Simulation summary

formula, symmetry, functional, wavelength of the dip in R(λ) [nm], reflectance at the dip minimum [%]
SrCoIrB2, I-4m2, r²SCAN, 460, 28
BaPt₃Ga₄, P4/mmm, r²SCAN, 600, 58
CuAu5Zn6, Immm, r²SCAN, 430, 61
Sc₃RhAl₃Ge₂, P6̄2m, r²SCAN, 420, 47
Mg4RuIrGe2, P-6m2, r²SCAN, 690, 47
Mg₂Ni₂Zn, Immm, r²SCAN, 440, 48
Zr₅Si₃Bi, P6₃/mcm, r²SCAN, 510, 46
La₄FeBi₂, I4/mmm, r2SCAN+rVV10, 530, 40
YMgIr₄, F4̄3m, r²SCAN, 740, 62
Ba₂MgCu₃Sn₄, P4̄m2, r²SCAN, 540, 38
SrPd₂Ag₃, P6/mmm, r²SCAN, 420, 38
AuGeS, Amm2, r²SCAN, 620, 23
Co₂Ni, Immm, r²SCAN, 530, 59
Pd₂Te₃, R3̄c, r2SCAN+rVV10, 660, 58
Ca₃MgAu₂, Immm, r²SCAN, 720, 65
Ti₃C₂O, C2/m, r²SCAN, 560, 27
CuAuO2, I4122, r²SCAN, 700, 12
BaSr₂CaPt, P4/mmm, r²SCAN, 420, 34
CoPtGa₂, P4/mmm, r²SCAN, 560, 42
Sc4Co3Cu, P4/mmm, r²SCAN, 550, 43
ZrNi2Pt, I-4m2, r²SCAN, 720, 50
AgSb, C2/m, r²SCAN, 610, 49
YSc₅Pt₆, Cmmm, r²SCAN, 420, 16
Fe₃Co, Imma, r²SCAN, 420, 50